wurtzite GaN alloyed with Ca and Si at 8.33% and 8.33% of the cation sites, respectively, unstressed single-domain crystal, disorder represented by a single Ga40Ca4Si4N48 quasirandom cell / HSE06 (remark: not checked against measurements) / elastic tensor component C11: 324 GPa / elastic tensor component C12: 125 GPa / elastic tensor component C13: 103 GPa / elastic tensor component C33: 343 GPa / elastic tensor component C44: 87 GPa
polar orthorhombic (Pca21) Hf0.5Zr0.5O2 with In on 12.5% of the cation sites and Ta on 12.5% of the cation sites, stress-free, one quasi-random Hf12Zr12In4Ta4O64 cell, single domain, axis 1 the long one and 3 along the polarization as counted from fluorite / PBEsol (remark: not checked against measurements) / elastic tensor component C11: 323 GPa / elastic tensor component C22: 368 GPa / elastic tensor component C33: 356 GPa / elastic tensor component C23: 125 GPa / elastic tensor component C13: 95 GPa / elastic tensor component C12: 131 GPa
dysprosium-doped Hf0.5Zr0.5O2 in the polar Pca2_1 phase, Dy on 12.5% of cation sites with compensating V_O on 3.12% of O sites, no applied stress, random alloy modelled by one Hf14Zr14Dy4O62 SQS, single-domain, axis convention: 1 the longest axis, 3 parallel to P on the fluorite-referenced branch / r2SCAN+rVV10 (remark: not checked against measurements) / elastic tensor component C11: 336 GPa / elastic tensor component C22: 380 GPa / elastic tensor component C33: 384 GPa / elastic tensor component C23: 133 GPa / elastic tensor component C13: 118 GPa / elastic tensor component C12: 147 GPa
wurtzite AlN alloyed with Ca and Ti at 8.33% and 8.33% of the cation sites, respectively, (0001) monodomain film, in-plane biaxial strain -1%, a single quasi-random Al40Ca4Ti4N48 configuration / r2SCAN+rVV10 (remark: not checked against measurements) / elastic tensor component C11: 352 GPa / elastic tensor component C12: 151 GPa / elastic tensor component C13: 120 GPa / elastic tensor component C33: 322 GPa / elastic tensor component C44: 98 GPa
Ba,Nb-codoped polar orthorhombic ZrO2 (Pca2₁) with 3.12% Ba and 6.25% Nb on the cation sites, no applied stress, random alloy modelled by one Zr29Nb2BaO64 SQS, single-domain, axis convention: 1 the longest axis, 3 parallel to P on the fluorite-referenced branch / r2SCAN (remark: not checked against measurements) / elastic tensor component C11: 303 GPa / elastic tensor component C22: 358 GPa / elastic tensor component C33: 344 GPa / elastic tensor component C23: 118 GPa / elastic tensor component C13: 85 GPa / elastic tensor component C12: 117 GPa
wurtzite-structure Al0.67Sc0.33N with 8.33% of its cation sites occupied by B, (0001) monodomain film, in-plane biaxial strain 0%, a single quasi-random Al28Sc16B4N48 configuration / r2SCAN (remark: not checked against measurements) / elastic tensor component C11: 302 GPa / elastic tensor component C12: 149 GPa / elastic tensor component C13: 122 GPa / elastic tensor component C33: 197 GPa / elastic tensor component C44: 98 GPa
ferroelectric orthorhombic phase of HfO2 with 25% Zr on cation sites, the dopants filling neighbouring cation layers perpendicular to [100] one after another, zero stress, Hf24Zr8O64 supercell, single domain, axis 1 ∥ long axis, axis 3 ∥ P (fluorite reference) / r2SCAN (remark: not checked against measurements) / elastic tensor component C11: 383 GPa / elastic tensor component C22: 410 GPa / elastic tensor component C33: 403 GPa / elastic tensor component C23: 132 GPa / elastic tensor component C13: 110 GPa / elastic tensor component C12: 146 GPa
wurtzite-structure AlN with 33.3% of its cation sites occupied by Lu, (0001) monodomain film, in-plane biaxial strain +3%, a single quasi-random Al32Lu16N48 configuration / r2SCAN+rVV10 (remark: not checked against measurements) / elastic tensor component C11: 257 GPa / elastic tensor component C12: 119 GPa / elastic tensor component C13: 120 GPa / elastic tensor component C33: 184 GPa / elastic tensor component C44: 108 GPa